First-principles data

compound	system	method	remark	result
one-SH-one-H-per-dimer Ge(100)-(2×1) with all SH on the same side of the row	etch step (*Ge)2(*GeH)Ge(SH) + HBr(g) → (*Ge)2GeBr(SH) + *GeH2 (HBr breaking the Ge-Ge dimer bond), initial-state site: d(Ge–S) = 2.26 Å, d(Ge–Ge) = 2.45, 2.46, 2.50 Å, cell area 1.28 nm²	r²SCAN+rVV10	-	ΔZPE of activation from the adsorbed state -0.07 eV; ΔZPE of the transition state relative to the separated reactants -0.03 eV; ZPE contribution to the adsorption energy of the unreacted adsorbed state 0.04 eV; change in zero-point energy from the separated reactants to the product 0.06 eV
dimerized silicon (100)-(2×1) whose dimers each carry one hydrogen atom and one NH2 group, the latter always on the same side of the row	reaction N-H* + ZrCp(NMe2)3 → N-Zr(C5H5)(NMe2)2* + HNMe2 (first ligand exchange), simulation cell of area 1.18 nm²	r²SCAN+rVV10	-	ΔZPE (adsorbed reactants → transition state) -0.07 eV; ΔZPE (separated reactants → transition state) -0.05 eV; vibrational zero-point contribution to the adsorption energy ΔE_ads in the pre-reaction complex 0.01 eV; zero-point energy correction to the reaction energy (separated reactants to separated products) 0.02 eV
α-quartz SiO2(10-10) with 7.6 × 10¹⁴ vicinal silanols cm⁻²	etch step (*O)Si(OH)3 + H2O(g) + H2O(g) → *OH + H2O(g) + Si(OH)4(g) (H2O breaking the last Si-O back bond, with a second H2O as the proton's relay; once the site has reacted with 2 H2O), in-plane cell area of 1.31 nm²	r²SCAN+rVV10	other bonds change too	ZPE correction to Ea (adsorbed state → TS) -0.02 eV; ΔZPE (separated reactants → TS) 0.22 eV; zero-point energy correction to the reaction energy from separated reactants to separated products 0.00 eV